DFT results

We ran B3LYP-D4/C-PCM on the first intermediate in the aqueous cleavage of the Si-Si bond of SiH2(OH)-Si(GeH3)3 (a cluster model of SiGe) by F⁻ (3 further explicit waters, etchant at 1 mol/L, associative path; at this point: adduct) and found that its Si-Si distance (bond to the leaving group) is 2.371 Å, its Si-F distance (new bond) is 1.863 Å and its angle between the new bond and the bond to the leaving group is 89 degrees.